Computed values

With r²SCAN+rVV10, we obtain for the band of the scissor of GeH2 bonded to Ge (mixed with the scissor of GeH2 bonded to Ge and Si; one mode per cell) at the reacting site after the step Ge2H6(g) → Ge2H5* + H* (at neighbouring atoms of two dimers in one row (bare Si and bare Si)) on adsorbate-free Si(001)-(2x1) (lateral cell size 2.4 nm²) (remark: not checked against measurements; the product may have lower forms) an IR intensity per cell with the field normal to the surface of 4.0 km/mol.

With ωB97M-V//r²SCAN+rVV10, we obtain for SiHCl₃ adsorbed on bare hexagonal La₂O₃(0001) (coverage 0.83 per nm², reacted: split into SiHCl2 (on La and O) and Cl (on La), 1 Si-Cl bond opened) (remark: not checked against measurements; other products may be lower) a reactive adsorption energy relative to the gas-phase molecule (negative = exothermic) of -2.66 eV.

Calculations on the Mg monomer at an A step (square microfacet) on Os(0001) with r²SCAN+rVV10 yield a nearest-neighbor Os distance at the step foot of 2.78 Å, a Bader charge at the step's foot of 1.46 e and a magnitude of the Hirshfeld-partitioned spin moment at the step foot of 0.00 μB.

With PBEsol (partly with r²SCAN force constants) + T-matrix and Boltzmann transport, we obtain for As on In's site in ZnInGaO4 (R3m) (ordered model, neutral, 1e20 defects/cm³) (remark: the same calculation in r2SCAN missed its lab check; the real, disordered material conducts heat much less well) a mean inverse phonon lifetime at 0.5 THz from defect-induced force-constant changes alone of 0.014 ns⁻¹, a mean inverse phonon lifetime at 1 THz from defect-induced force-constant changes alone of 0.38 ns⁻¹ and a mean inverse phonon lifetime at 1.5 THz from defect-induced force-constant changes alone of 48 ns⁻¹.

Calculations on an O atom (neighbours Ga at 1.96 Å (which has 5 O), In at 2.02 Å (5 O), In at 2.09 Å (6 O)) in amorphous In-Ga-Zn oxide (In:Ga:Zn = 3:2:1) (defect-free, quenched sample 1, 1 eV broadening, energy scale calibrated to ZnO's measured peak) with r²SCAN with a full core hole (remark: not checked against measurements; a learned potential made the glass) yield an O K-edge XANES peak height (absolute cross section, peak 1 of 3) of 0.71 Mb, a peak absorption cross section at the oxygen K edge (2nd peak out of 3) of 0.73 Mb and an O K-edge XANES intensity at the top of peak 3 of 3 (as a cross section) of 0.81 Mb.

Calculations on an N atom (in NH4, which has no bond to the surface; bonded to 4 H; donating 3 H bonds to S) of reacted NH3 (turned into NH4 (with H from the slab, with no bond to the surface)) on zinc-blende ZnS(110) at one H₂S per top Zn, of which 1/3 have split into SH and H (adsorbate coverage of 0.82 per nm²) with PBEsol ΔSCF on r²SCAN+rVV10 geometries (remark: not checked against measurements; the surface is metastable, as it has a lower form; other products may be lower) yield a N 1s XPS peak shift in binding energy, referenced to N with 3 bonded H neighbours in NH₃ vapour of 1.35 eV.

With ωB97M-V/C-PCM//B3LYP-D4 with no outer waters, we obtain for [TeO(OH)₂(H₂O)](aq) + H₄SiO₄(aq) = [Te(H₃SiO₄)(OH)₃](aq) + H₂O (ligand, in any protonation state: silicate) (remark: not checked against measurements, and ωB97M-V/SMD's mean absolute error on binding constants is 9.3 log units) a log K at 25 °C of 2.0.

With r²SCAN+rVV10, we obtain for the band of the rock of CH2 bonded to C and Zn (mixed with the rock of CH3 bonded to C; one mode per cell) at the reacting site after the step Hf-O-H* + ZnEt2 → Hf-O-ZnEt* + C2H6 (earlier: HfCl4 binds at O-H and loses Cl as HCl, then H2O replaces the grafted group's Cl with OH, releasing HCl (three times)) on α-cristobalite SiO₂(101) surface with 4.9 single silanol groups per nm² (lateral cell size 1.6 nm²) (remark: such values missed their lab check in r2SCAN+rVV10; the product may have lower forms) a harmonic vibrational frequency of 637 cm-1 and a harmonic frequency of the deuterated isotopologue (D replacing H) of 489 cm-1.

With HSE06 (partly with r²SCAN force constants) + T-matrix and Boltzmann transport, we obtain for interstitial C in bixbyite In2O3 (Ia-3) (charge +4, no free-carrier scattering, 1e20 defects/cm³) (remark: the same calculation in r2SCAN missed its lab check on dopants that give free carriers; the defect's scattering is probably a little low) a phonon heat conductivity at a temperature of 200 K of 11.6 W m-1 K-1, a phonon heat conductivity at a temperature of 400 K of 6.58 W m-1 K-1 and a phonon heat conductivity at a temperature of 600 K of 4.90 W m-1 K-1.

With rev-vdW-DF2, we obtain for an ordered monolayer of the amine C12H27N (R-NH2 → RNH2*, R = dodecyl) on clean ZrN(100) (4.77 molecules/nm², 1 per cell) a number of gauche dihedrals in the tail chains of 0 per cell, an average number of molecule–surface bonds of 1 per molecule and an adsorbate–substrate bond distance r(N–Zr) of 2.45 Å.

Calculations on an ordered monolayer of the sulfonic acid C12H26O3S (R-SO3H → RSO3* + H*, R = dodecyl, H* on a surface anion) on clean rutile GeO₂(110) (2.8 molecules/nm², 1 per cell) with r²SCAN+rVV10 on rev-vdW-DF2 geometries (remark: this kind of calculation missed its lab check; sensitive to the slab's thickness; such changes were mostly too negative) yield a ΔΦ (vacuum level shift, no band bending) of -2.19 eV.

With ωB97M-V/C-PCM//B3LYP-D4, we obtain for neutral Si–N bond hydrolysis in Si(NH₂)₃–N(CH₃)SiH₃ (SiCN cluster model) in water (associative pathway in pure water, 3 extra explicit H2O) (remark: this method missed its lab check; ωB97M-V's Si-N barriers are far below those from measured etch rates) an effective activation Gibbs energy at 25 °C (maximum rise above the lowest preceding minimum, reactants included) of 90.4 kJ mol⁻¹.

Calculations on the reaction Al(Me-amd)(CH3)2* → Al(CH3)2* + Me-amd* on Al/Cu-terminated η2-CuAl(001) (axes b < c < a) (Me-amd: N,N'-dimethylacetamidinate) with optB88-vdW//rev-vdW-DF2 (remark: this method puts whole depositions too far uphill) yield an energy of reaction with all species adsorbed separately of 0.04 eV.

With PBEsol on rescaled r²SCAN geometries, we obtain for one F atom captured by the Ti monovacancy in TiC (titanium(IV) carbide) (Fm-3m, cubic) (V_Ti-trapped F, 5 Ti/2 C coordination, host C relaxed away from lattice sites, V_Ti formation counted, F delivered by HF with H₂ evolved, pure Ti reference) (remark: not checked against measurements) a solution energy E_sol excluding zero-point energy of 4.28 eV and an energy of solution corrected for zero-point vibrations using r2SCAN frequencies of 4.22 eV.

Calculations on an O atom (neighbours Ga at 1.79 Å (which has 4 O), Ga at 1.81 Å (4 O)) in non-crystalline Ga-Zn oxide of metal composition Ga:Zn = 5:1 (no defects, quench #3, broadening = 1 eV, energy calibrated to expt. ZnO peak) with r²SCAN with half a core hole (remark: not checked against measurements; a learned potential made the glass) yield an O K-edge XANES peak height (absolute cross section, peak 1 of 2) of 1.43 Mb and a peak absorption cross section at the oxygen K edge (2nd peak out of 2) of 0.92 Mb.

Calculations on gaseous FeI(CO)4 (name: tetracarbonyliodoiron) with G0W0@ωB97X-D3(BJ)//ωB97X-D3(BJ) (remark: not checked against measurements) yield a binding energy of occupied level 1, counted from the highest, with levels of like energy grouped of 8.2 eV, a binding energy of occupied level 2, counted from the highest, with levels of like energy grouped of 8.6 eV, a binding energy of occupied level 3, counted from the highest, with levels of like energy grouped of 8.8 eV, a binding energy of occupied level 4, counted from the highest, with levels of like energy grouped of 9.0 eV, a binding energy of occupied level 5, counted from the highest, with levels of like energy grouped of 9.2 eV and a binding energy of occupied level 6, counted from the highest, with levels of like energy grouped of 9.2 eV.

Calculations on O-vacancy defect near the interface of an amorphous La₂O₃ film on amorphous HfO₂ (distance to interface 1 = 2.3 Å, in a-La₂O₃, La coordination number 4) with HISS (remark: one site in one model; the glass itself may hold the carrier; not converged with the cell's size; the same calculation in HSE06 missed its lab check) yield a (-1/-2) charge transition level above the a-La₂O₃ VBM of 5.08 eV.

Calculations on substitutional Ge on the Ga site in Ga₇AlAs₈ (F-43m, cubic) (ordered-alloy cell, site 4a, As coordination number 4, mean distance to these As atoms 2.46 Å, with elemental reference states as the atomic chemical potentials) with HSE06 (remark: not checked against measurements) yield a defect formation energy at mid-gap of 1.07 eV, a stable charge state q at midgap E_F of 1 e and a defect formation energy of the +1 charge state for E_F at the valence band edge of 0.33 eV.

With r²SCAN-D4/SMD//B3LYP-D4 with no outer waters, we obtain for the aqueous conversion of [Ce(C6H5O7)(H2O)5]⁺ (dodecahedral, singlet, ligand bound by 1 alcohol O and 2 carboxyl O, protonated at carboxyl O) to [Ce(C6H6O7)(OH)(H2O)3]⁺ (pentagonal bipyramidal, singlet, ligand bound by 1 alcohol O and 2 carboxyl O, protonated at carboxyl O ×2) (balanced by liquid water; ligand, in any protonation state: citrate) (remark: not checked against measurements) a standard Gibbs energy change (ΔG°, 25 °C) of 18.6 kJ mol⁻¹.

With PBEsol on rescaled r²SCAN geometries, we obtain for a free-standing 0.47 nm diameter [100] nanowire of PtAl2 (Fm-3m) (6 atoms per repeat, as Al4Pt2) an electronic density of states at the Fermi energy, N(E_F) of 0.447 states/(eV atom).

Calculations on substitutional Sb on the N site in AlN (aluminium nitride) (charge +1, spin 1/2, about C3v symmetry, nucleus: Al with 4 N at 1.85 to 1.95 Å and 1 Al at 2.61 Å, 4.73 Å from the atom with the most spin, mean of 3 alike) with PBEsol on HSE06 geometries (remark: the isotropic part lacks core polarization) yield an isotropic component of the aluminum-27 hyperfine interaction of 9.74 MHz and a b(²⁷Al) = (A_∥ − A_iso)/2 of 1.77 MHz.

Calculations on a C atom (bonded to 3 H and N; one of 8 alike) of intact adsorbed Hf(NMe2)4 on bare (10-10)-oriented β-Si₃N₄ surface (adsorbate coverage of 0.76 per nm²) with r²SCAN on r²SCAN+rVV10 geometries (remark: at best metastable, as a reacted form is lower; a bond of the surface opens) yield a Bader charge on C in the ground state of 0.47 e, a C Bader charge (core-hole state, incl. hole charge) of -0.74 e, a Bader electron gain ΔN of the adsorbate in response to core ionization (overestimates the transferred charge) of 0.15 and a range of initial-state C 1s core-level shifts among like atoms (max − min) of 1.01 eV.

With HSE06 on r²SCAN+rVV10 geometries, we obtain for rock salt-type GaN:Fe (8.33% of cations) (unstressed, disorder represented by a single Ga₄₄Fe₄N₄₈ quasirandom cell) (remark: the same calculation in r2SCAN+rVV10 missed its lab check; an electronic state is unsure) an energy relative to the wurtzite phase of 886.4 meV per formula unit.

Calculations on the first transition state in the aqueous oxidation of the Si-C bond of Si(OH)2F-CH3 (a cluster model of a low-k organosilicate) by H2O2 with F⁻ (3 further explicit waters, etchant at 1 mol/L, its parts already together, multistep oxidation; at this point: Si-O forms and 2 H transfers) with B3LYP-D4/C-PCM yield a length of the Si–C bond to the leaving group of 1.861 Å, a magnitude of the imaginary frequency ν‡ of 543 cm-1, a r(Si–O, forming) of 2.028 Å and an attack angle relative to the bond to the leaving group of 91 °.